formula, symmetry, case, theory, result
FeAsO4, Imma, element: Li, r2SCAN+U, avg. E_bind of interstitial Li 3.64 eV/atom; mean lithium intercalation potential 3.64 V; relative volume change on filling with lithium 6.0 %; moles of Li atoms taken up per mole of host formula units 0.5; mean potential for lithium intercalation 3.64 V
V2LiO4 spinel, -, element: Li, r2SCAN, avg. E_bind of interstitial Li 2.06 eV/atom; mean lithium intercalation potential 2.06 V; relative volume change on filling with lithium 0.6 %; E_hull of the Li-filled phase (that phase excluded from the hull) 38 meV atom⁻¹; maximum strain on full Li insertion 0.2 %
Gd2VO8As, "I-4m2, #119", -, r2SCAN, avg. E_bind of interstitial Li 1.06 eV/atom; relative volume change on filling with lithium 3.1 %; mean lithium intercalation potential 1.06 V; moles of Li atoms taken up per mole of host formula units 1; E_hull of the Li-filled phase (that phase excluded from the hull) 95 meV atom⁻¹
Mo2O11P2, "P-1, #2", element: Li, r2SCAN+U, avg. E_bind of interstitial Li 4.15 eV/atom; mean lithium intercalation potential 4.15 V; relative volume change on filling with lithium 2.5 %; E_hull of the Li-filled phase (that phase excluded from the hull) -4 meV atom⁻¹; mean potential for lithium intercalation 4.15 V
NaMo2O4, C2/m, element: Li, r2SCAN, avg. E_bind of interstitial Li 1.70 eV/atom; mean lithium intercalation potential 1.70 V; relative volume change on filling with lithium -4.3 %; moles of Li atoms taken up per mole of host formula units 1; E_hull of the Li-filled phase (that phase excluded from the hull) 20 meV atom⁻¹
CaNiCo3O8, R-3m, element: Li, r2SCAN+U, avg. E_bind of interstitial Li 3.86 eV/atom; mean lithium intercalation potential 3.86 V; relative volume change on filling with lithium -7.8 %; moles of Li atoms taken up per mole of host formula units 1; E_hull of the Li-filled phase (that phase excluded from the hull) 62 meV atom⁻¹
Cu3P2O8, "P-1, #2", element: Li, r2SCAN, avg. E_bind of interstitial Li 3.01 eV/atom; mean lithium intercalation potential 3.01 V; relative volume change on filling with lithium 11.7 %; moles of Li atoms taken up per mole of host formula units 2; E_hull of the Li-filled phase (that phase excluded from the hull) 36 meV atom⁻¹
Cr3Fe2O12, "Pbcn, #60", element: Li, r2SCAN+U, avg. E_bind of interstitial Li 3.36 eV/atom; mean lithium intercalation potential 3.36 V; relative volume change on filling with lithium -1.0 %; moles of Li atoms taken up per mole of host formula units 0.5; E_hull of the Li-filled phase (that phase excluded from the hull) 18 meV atom⁻¹
CoF3, "C2/c, #15", element: Li, r2SCAN+U, avg. E_bind of interstitial Li 4.81 eV/atom; mean lithium intercalation potential 4.81 V; relative volume change on filling with lithium 6.0 %; moles of Li atoms taken up per mole of host formula units 0.5; E_hull of the Li-filled phase (that phase excluded from the hull) 40 meV atom⁻¹
V2O5, C2/m, element: Li, r2SCAN+rVV10, avg. E_bind of interstitial Li 3.80 eV/atom; mean lithium intercalation potential 3.80 V; relative volume change on filling with lithium -2.6 %; moles of Li atoms taken up per mole of host formula units 0.5; E_hull of the Li-filled phase (that phase excluded from the hull) 16 meV atom⁻¹
Cu2TcO4Cl3, P21, element: Li, r2SCAN, avg. E_bind of interstitial Li 3.51 eV/atom; mean lithium intercalation potential 3.51 V; relative volume change on filling with lithium 15.3 %; E_hull of the Li-filled phase (that phase excluded from the hull) 41 meV atom⁻¹
Co2AsO6, "Pnn2, #34", element: Li, r2SCAN+U, avg. E_bind of interstitial Li 3.98 eV/atom; mean lithium intercalation potential 3.98 V; relative volume change on filling with lithium 6.4 %; moles of Li atoms taken up per mole of host formula units 1; E_hull of the Li-filled phase (that phase excluded from the hull) 102 meV atom⁻¹
CrO2, "C2/m, #12", element: Li, r2SCANh, avg. E_bind of interstitial Li 3.89 eV/atom; mean lithium intercalation potential 3.89 V; relative volume change on filling with lithium 3.4 %; calculated energy gap Eg of the lithium-filled host 0.00 eV; mean potential for lithium intercalation 3.89 V
zircon-type VScO4, -, element: Li, r2SCAN+U, avg. E_bind of interstitial Li 2.13 eV/atom; mean lithium intercalation potential 2.13 V; relative volume change on filling with lithium 2.8 %; moles of Li atoms taken up per mole of host formula units 2; E_hull of the Li-filled phase (that phase excluded from the hull) 69 meV atom⁻¹
VNiO4, "C2/c, #15", element: Li, r2SCAN+U, avg. E_bind of interstitial Li 4.63 eV/atom; mean lithium intercalation potential 4.63 V; relative volume change on filling with lithium 9.4 %; moles of Li atoms taken up per mole of host formula units 1; E_hull of the Li-filled phase (that phase excluded from the hull) 16 meV atom⁻¹
MnCuAgO4, "P2/m, #10", element: Li, r2SCAN+U, avg. E_bind of interstitial Li 2.65 eV/atom; mean lithium intercalation potential 2.65 V; relative volume change on filling with lithium -6.2 %; moles of Li atoms taken up per mole of host formula units 1; E_hull of the Li-filled phase (that phase excluded from the hull) 169 meV atom⁻¹
NbFeCa2O6, "R3, #146", element: Li, r2SCAN+U, avg. E_bind of interstitial Li 1.79 eV/atom; mean lithium intercalation potential 1.79 V; relative volume change on filling with lithium 3.2 %; E_hull of the Li-filled phase (that phase excluded from the hull) 53 meV atom⁻¹; maximum strain on full Li insertion 1.1 %
Mn3NiAgO8, "R-3m, #166", element: Li, r2SCAN+U, avg. E_bind of interstitial Li 3.40 eV/atom; mean lithium intercalation potential 3.40 V; relative volume change on filling with lithium 2.8 %; moles of Li atoms taken up per mole of host formula units 1; E_hull of the Li-filled phase (that phase excluded from the hull) 95 meV atom⁻¹